Calculated properties

- Os2Ni9As [P4/mmm]: PET-OMat-S (machine-learned potential) bulk modulus 209 GPa
- V3Cr3RhGa [R3]: PET-OMat-S (machine-learned potential) bulk modulus 194 GPa
- Ag2FeCuAs2O8 [P-4]: PBEsol bulk modulus 60 GPa
- monoclinic Ga2Li2S3Te [C2, #5]: SevenNet-0 (machine-learned potential) bulk modulus 35 GPa
- tetragonal N5Ti4Zr [I4/mmm, #139]: PBEsol bulk modulus 285 GPa
- trigonal As3B4Ga2Sb3 [P3m1, #156]: PBEsol bulk modulus 93 GPa
- hexagonal B2Ga [P6/mmm, #191]: MACE-MPA-0 (machine-learned potential) bulk modulus 209 GPa
- tetragonal Br2HTl [I4/mcm, #140]: r2SCAN bulk modulus 17 GPa